Simulation summary

1. transfer of one H atom from adsorbed Cp to the Ir(111) surface to leave adsorbed cyclo[CCHCHCHCH]: rev-vdW-DF2 (remark: not checked against measurements) reaction energy (each species adsorbed separately) 0.60 eV
2. *CH3NC(CH3)O → *CH3NC(CH2)O + *H over Ru(10-11): rev-vdW-DF2 (remark: not checked against measurements) reaction energy (each species adsorbed separately) -0.26 eV
3. hydrogen-covered silicon (001)-2×1 surface with a single phosphorus atom in the nearest like top-layer site without a bond to the reaction site, reaction H* + H* → H2(g) (recombinative desorption) at the two atoms of one dimer (Si-H and Si-H), P not H-terminated, 2.36 nm² slab cell: RPBE//r²SCAN+rVV10 (remark: not checked against measurements) reaction energy (to the separated products) 1.84 eV, reaction energy (to the adsorbed products, before desorption) 1.85 eV, desorption energy of the gaseous product -0.02 eV
4. the reaction CH3CO* → CH3* + CO* on Ni(111): rev-vdW-DF2 (remark: not checked against measurements) reaction energy (each species adsorbed separately) -0.69 eV
5. reaction (Cp)* → cyclo[CCHCHCHCH]* + H* on Ni/Si-terminated NiSi(111) precovered with 13.0 Si per nm², surface cell area 1.16 nm²: r²SCAN+rVV10//rev-vdW-DF2 (remark: not checked against measurements) reaction energy (each species adsorbed separately) 0.01 eV
6. amorphous Ta2O5 with 4.7 OH/nm², reaction O-H* + Si(nPr)(OMe)3 → O-Si(nPr)(OMe)2* + MeOH (Si(nPr)(OMe)3 = trimethoxy(propyl)silane), 1.27 nm² supercell: optB88-vdW//r²SCAN+rVV10 (remark: not checked against measurements; one patch of a glass that a learned potential made; the slab has a lower form) reaction energy (from the separated reactants to the separated products, with the surface annealed) -1.48 eV
7. the reaction AlClF* → AlF* + Cl* on Al-terminated Al3Ti(110): r²SCAN+rVV10//rev-vdW-DF2 (remark: this method puts whole depositions too far uphill) reaction energy (each species adsorbed separately) 0.52 eV
8. MoF2* + H* → MoF* + HF* on Mo(111): RPBE//rev-vdW-DF2 (remark: this method puts whole depositions too far uphill) reaction energy (each species adsorbed separately) 1.56 eV
9. the reaction OCCHCO* → CHCO* + CO* on Co(0001): rev-vdW-DF2 (remark: not checked against measurements) reaction energy (each species adsorbed separately) -0.78 eV
10. amorphous Si3N4 with 4.3 NH2 and 4.3 NH per nm², reaction SiMe3(NHSiMe3) → hmds* + H* (by N-H scission, opening one of the surface's Si-N bonds; SiMe3(NHSiMe3) = hexamethyldisilazane), 1.16 nm² cell: HSE06-D3(BJ)//r²SCAN+rVV10 (remark: not checked against measurements; its edge-sharing tetrahedra may be unusually reactive; one patch of a glass that a learned potential made; the slab has a lower form) reaction energy (from the separated reactants to the adsorbed products, with the surface annealed) -0.22 eV
11. bare W(110), reaction Mo(CO)6 → Mo(CO)6* (between the inhibitors) at a full inhibitor layer of isopropanol (bound by iPrOH → C3H7O* + ½ H2; 4.0 per nm²), 1.48 nm² cell: optB88-vdW//r²SCAN+rVV10 (remark: not checked against measurements; the inhibitors move aside, over an unknown barrier) reaction energy (from the separated reactants to the adsorbed products) -2.14 eV
12. amorphous TiO2 with 4.1 OH/nm², reaction O-H* + TiCl4 → O-TiCl3* + HCl at a full inhibitor layer of butanethiol (bound by BuSH + OH* → C4H9S* + H2O; 2.7 per nm²), less one molecule per cell,, 1.46 nm² supercell: rev-vdW-DF2//r²SCAN+rVV10 (remark: not checked against measurements; one patch of a glass that a learned potential made) reaction energy (from the separated reactants to the adsorbed products) -0.49 eV, reaction energy (from the separated reactants to the separated products) -0.31 eV